First-principles data

We ran DD-RSH-CAM on a cobalt-for-magnesium substitution in MgO (magnesium oxide) (space group Fm$\bar{3}$m) and found that its d$_{NN}$(Co–O) at q = -1 is 2.22 Å and its off-centre displacement of the Co atom at charge -1 is 0.00 Å.